First-principles data

| formula | symmetry | case | functional | remark | result |
|---|---|---|---|---|---|
| Si4O7Te | P-3 | - | DFT-r2SCAN | with most of the surface rearranged | surface energy weighted by Wulff facet area fractions 0.83 J/m^2; area fraction of the dominant facet family in the Wulff shape 66 %; flatness of the Wulff polyhedron 1; elongation of the equilibrium crystal shape 1.57; degree of sphericity of the equilibrium crystal habit 0.89; 5 nm particle formation energy -2.461 eV per atom |
| Li3Tl3Cu2In2S10 | C2 | neutral Cu vacancy | DFT-r2SCAN | - | total magnetic moment difference (cell with one vacancy minus perfect cell) 0.00 μ_B |
| LiCu5Nb2S8 | I-4m2 | (001) surface | DFT-r2SCAN | - | surface energy per unit area 0.38 J/m^2 |
| KBaFe3Co3 | Amm2 | - | DFT-r2SCAN | - | shear modulus G 11 GPa; Young modulus 28 GPa |